When an ordered monolayer of the alcohol C8H18O (R-OH → RO* + ½ H2, R = octyl) on clean Pt(111) (coverage 4.28 molecules nm⁻², 2 per surface cell) is calculated with optB88-vdW on rev-vdW-DF2 geometries (remark: not checked against measurements; noisy by about 0.05 eV), the surface work function prior to functionalisation is 5.99 eV.
We ran transition-state theory with Eckart tunneling on PBE0-D3(BJ)//ωB97X-D3(BJ) on MoO(CH3O)2Cl2 + CH3OH → MoO(CH3O)3Cl + HCl (gas-phase protonolysis) (remark: the same calculation in ωB97M-V missed its lab check on rates) and found that its log10 of the high-pressure-limit rate constant (cm³ molecule⁻¹ s⁻¹) at 100 °C is -14.3, its log10 of the high-pressure-limit rate constant (cm³ molecule⁻¹ s⁻¹) at 200 °C is -14.3, its log10 of the high-pressure-limit rate constant (cm³ molecule⁻¹ s⁻¹) at 300 °C is -14.3 and its log10 of the high-pressure-limit rate constant (cm³ molecule⁻¹ s⁻¹) at 400 °C is -14.3.
We ran ωB97M-V/SMD//B3LYP-D4 on Zr–O bond cleavage by HCl in the zirconium silicate cluster model ZrF3-OSi(OH)3 in aqueous solution (pathway with the new ligand coordinating to the metal first, 3 additional explicit waters, preformed etchant complex at 1 mol/L) (remark: this method missed its lab check; in ωB97M-V/SMD it lies below a neighboring minimum, so is no barrier from that side; includes the metal's uptake of water; the metal may hold too few waters; forms with a further bridge, which can be much lower, were left out) and found that its free energy of the hydrogen-transfer transition state TS2 with respect to the isolated reactants at 25 °C is -66.0 kJ mol⁻¹.
We ran r2SCAN+rVV10 on the reaction O-InMe2* + H2O2 → O-InMe(OMe)* + H2O (oxidant's insertion; following O-H* + InMe3 → O-InMe2* + CH4; the grafted In is bonded to one O and one OH of the surface) on α-cristobalite SiO2(101) with a single-silanol density of 4.9 nm⁻² (cell area 1.63 nm²) (remark: not checked against measurements; a higher saddle may lie on the way; other bonds change too) and found that its activation energy Ea measured from the adsorbed state is 1.01 eV, its energy of the transition state with respect to the infinitely separated reactants is 0.07 eV and its barrier for the reverse step from an intermediate is 4.47 eV.
When vacancy-mediated migration of titanium in hafnium monocarbide in #225 (on the Hf sublattice, in a pair with one Hf vacancy) is calculated with HSE06 on r2SCAN geometries (remark: not checked against measurements; a lower path may be missing; a hybrid on so coarse a k-mesh is unreliable in a metal; activation energies built on it missed their lab check), the activation energy for migration in three dimensions is 5.96 eV and the peak energy of the highest impurity–vacancy exchange step, measured from the most strongly bound impurity–vacancy pair is 5.96 eV.
When a surface O atom (bonded to Ga, and to Ti of the adsorbate; 0.5 Å below the adsorbate-free surface's top heavy atom) beside the adsorbed product of the step O-Ti(OiPr)3* + H2O → O-Ti(OH)(OiPr)2* + iPrOH (earlier: Ti(OiPr)4 binds at O-H and loses OiPr as iPrOH) on a-InGaZnO4 (6.9 OH/nm²) (adsorbed at a surface density of 0.86 × 10¹⁴ per cm²) is calculated with r2SCAN ΔSCF on r2SCAN+rVV10 geometries (remark: its lab check passed, but had no case like this; one small patch, and a learned potential made the glass; the surface is metastable, as it has a lower form; the product may have lower forms), the O 1s binding energy (referenced to the vacuum level of the adsorbate-free surface, calibrated to one measured line) is 535.15 eV, the O 1s relative binding energy (substrate line set to zero) is 0.60 eV, the O 1s initial-state shift vs. the substrate line is 0.36 eV and the O 1s core-level shift from the substrate line (final-state part only) is 0.24 eV.
We ran HISS on a complex of carbon on the oxygen site and an oxygen vacancy in alpha-aluminium oxide in #167 (net magnetization 1 μB (q = +3), 0 μB (q = +2)) (remark: it has rearranged away from the named sites; one charge is never the lowest (negative U); such values missed their lab check) and found that its emission FWHM at 0 K for electron capture in charge state +3 is 0.82 eV and its 0 K emission peak width (FWHM) for capture of a VBM hole by the +2 charge state is 0.78 eV.
We ran HSE06 hybrid DFT on a complex of magnesium on the hafnium site and tantalum on the hafnium site in m-hafnium dioxide (charge 0, spin 1/2, about C1 symmetry, nucleus: O with 3 Hf at 2.03 to 2.15 Å, 2.81 Å from the atom with the most spin) (remark: this charge is never the stable one) and found that its ¹⁷O HFC principal value Aii (lowest in magnitude) is 0.05 MHz, its intermediate-magnitude principal value of the ¹⁷O hyperfine tensor is -0.29 MHz, its ¹⁷O A-tensor eigenvalue of largest magnitude is -19.9 MHz and its core contribution to the ¹⁷O Fermi contact term is 5.42 MHz.
When I adatom on Si-terminated IrSi(011) (b < a < c setting) with 4.4 PF3 nm⁻² preadsorbed (supercell area of 1.57 nm²) is calculated with RPBE//rev-vdW-DF2 (remark: the same calculation in rev-vdW-DF2 missed its lab check on clean surfaces), the ΔE_ads (negative for stable adsorption) is -1.27 eV and the change in adsorption energy relative to the clean surface (positive = weaker binding) is 0.87 eV.
We ran detailed balance with unit sticking on optB88-vdW//rev-vdW-DF2 on Hdmap adsorbed on Al-terminated Ni2Al3(10-11) (Hdmap: 1-dimethylamino-2-propanol) (remark: the same calculation in rev-vdW-DF2 missed its lab check on binding energies) and found that its log10 k_des (s⁻¹) at 200 °C is 4.2, its log10 k_des (s⁻¹) at 300 °C is 6.7 and its log10 k_des (s⁻¹) at 400 °C is 8.4.
When an In atom (bonded to 5 O; to 6 O without the defect; 2.59 Å from the defect) at an O vacancy holding two H (charge +2; as one H on metal and a hydroxyl; the missing O was bonded to 2 In and 2 Zn; nearest metals Zn at 2.2 Å, In at 2.2 Å, Zn at 2.3 Å, In at 2.6 Å and In at 2.9 Å) in non-crystalline In-Zn oxide of metal composition In:Zn = 2:1 is calculated with HSE06 on r2SCAN geometries (remark: such values missed their lab check, which had only other elements; a learned potential made the glass; includes a lasting rearrangement of the glass; the sign means little, as η is near 1), the ¹¹⁵In NMR quadrupolar coupling parameter C_Q is -253 MHz.
When interstitial O next to interstitial O in cubic Y2O3 in Ia-3 (charge +1, spin 1/2, about C1 symmetry, nucleus: O with 4 Y at 2.21 to 2.33 Å, 2.88 Å from the atom with the most spin) is calculated with r2SCAN on HSE06 geometries (remark: in a test radical the isotropic part was over 25% off the all-electron value), the ¹⁷O A_iso is -5.22 MHz and the anisotropic ¹⁷O hyperfine coupling constant b (A∥ = a + 2b) is -4.97 MHz.